Computed values

HSE06+D3 run on chloranil (C6Cl4O2) finished: shortest Cl–X distance (X in the first shell) = 1.683 angstrom, longest center-to-vertex distance in the Cl coordination polyhedron = 1.685 angstrom
HSE06+D3 run on C4H5ClN2O4 (P21/c) finished: shortest Cl–X distance (X in the first shell) = 1.427 angstrom, longest center-to-vertex distance in the Cl coordination polyhedron = 1.439 angstrom
HSE06+D3 run on Br2Cl2Ge (C2/c) finished: shortest Cl–X distance (X in the first shell) = 2.120 angstrom, longest center-to-vertex distance in the Cl coordination polyhedron = 2.120 angstrom